Computed values

Compound  Space group  Case  Functional  Computed excitation energy of the lowest bright exciton (using the G0W0 quasiparticle gap) [eV]
rock-salt muriate of potash  Fm-3m  -  the Bethe-Salpeter equation (on r²SCAN's bands, from G0W0's gap)  7.41
RbAsF6  R-3  -  the Bethe-Salpeter equation (on r²SCAN's bands, from G0W0's gap)  8.72
pseudowollastonite-type strontium metagermanate  -  gap: G0W0  the Bethe-Salpeter equation (on r²SCAN's bands, from G0W0's gap)  5.88
orthorhombic GaAsO4 (gallium orthoarsenate)  C222_1  gap: G0W0  the Bethe-Salpeter equation (on r²SCAN's bands, from G0W0's gap)  6.60
rhombohedral K2HfSe3  R-3  gap: G0W0  the Bethe-Salpeter equation (on r²SCAN's bands, from G0W0's gap)  2.99
monoclinic MgB2O4 (magnesium metaborate)  P2_1/c  gap: G0W0  the Bethe-Salpeter equation (on r²SCAN's bands, from G0W0's gap)  8.93
tetragonal RbTaO2Cl2  P4/mmm  gap: G0W0  the Bethe-Salpeter equation (on r²SCAN's bands, from G0W0's gap)  4.13
Ga2BAs3O12  C2  gap: G0W0  the Bethe-Salpeter equation (on r²SCAN's bands, from G0W0's gap)  6.73
orthorhombic NaScO2  Cmme  gap: G0W0  the Bethe-Salpeter equation (on r²SCAN's bands, from G0W0's gap)  5.98
rhombohedral Rb2Ge2O5  R32  gap: G0W0  the Bethe-Salpeter equation (on r²SCAN's bands, from G0W0's gap)  5.27
lizardite-2H1 (Mg3Si2O5(OH)4)  -  -  the Bethe-Salpeter equation (on r²SCAN's bands, from G0W0's gap)  7.45
Ruddlesden–Popper Sr3Ti2O7  I4/mmm  gap: G0W0  the Bethe-Salpeter equation (on r²SCAN's bands, from G0W0's gap)  3.87
α-quartz GeO2  P3121  -  the Bethe-Salpeter equation (on r²SCAN's bands, from G0W0's gap)  6.01
trigonal CsTa(PO4)2  P-3  gap: G0W0  the Bethe-Salpeter equation (on r²SCAN's bands, from G0W0's gap)  5.48
rhombohedral ordered NaTa0.5Nb0.5O3  R3  gap: G0W0  the Bethe-Salpeter equation (on r²SCAN's bands, from G0W0's gap)  5.17
triclinic Li3NbO4 (trilithium niobate)  P-1  gap: G0W0  the Bethe-Salpeter equation (on r²SCAN's bands, from G0W0's gap)  5.57